junction between β-AlxIn1−xGaO3 (x = 0.75) and β-AlGaO3, coherently strained to (010)-oriented β-Al0.75In0.25GaO3; a dielectric-dependent hybrid + SOC (remark: this method failed a lab check: barrier for holes); ΔEv (β-Al0.75In0.25GaO3 relative to β-AlGaO3): 0.024 eV
Nb3Ni/a-HfO2 interface; r²SCAN (remark: a learned potential made the glass; this method failed a lab check: effective work function on HfO₂); EWF: 3.801 eV
Au(111) on Ta2O5(110) (B-type pentoxide structure); r2SCAN+rVV10; interfacial distance: 2.33 Å
film of Mo(110) on rock salt-structured LiF(001); r2SCAN+rVV10; interfacial distance: 2.67 Å
InGaSb2(100) [zincblende (110)]/AgCu2PS4(010) interface; r2SCAN+rVV10; work of separation per unit area: 0.51 J m⁻²; shortest interfacial contact distance: 2.58 Å; interface dipole: -0.22 eV
PtSSe/PtTeSe heterobilayer; r2SCAN+rVV10; adhesion energy: 15.29 meV/Å^2; interlayer distance: 3.385 Å; interface dipole: -0.119 eV
Nb3Ge on top of diamond(001); r²SCAN; γ_int: 3.00 J m⁻²
P63/mmc Ti3SiC2(0001) on I41/amd GdVO4(110); r2SCAN+rVV10 (remark: this method failed a lab check: work of separation); work of separation per unit area: 2.83 J m⁻²
PtP2(100)/monoclinic Al2O3(100) interface; r2SCAN+rVV10; work of separation per unit area: 0.44 J m⁻²; shortest interfacial contact distance: 2.76 Å; interface dipole: -0.31 eV
Fm-3m ThGe(100) on I-42d ZnSnSb2(100); r2SCAN+rVV10 with HSE06 band edges (remark: this method failed a lab check: a barrier's change between two metals on one substrate); electron injection barrier: 0.21 eV; hole injection barrier: 0.15 eV
Pd on AlN(10-10); r²SCAN; γ_int: 2.14 J m⁻²
MgGeN2(010)/AgGaTe2(101) interface; r2SCAN+rVV10; work of separation per unit area: 0.66 J m⁻²; shortest interfacial contact distance: 2.15 Å; interface dipole: -0.46 eV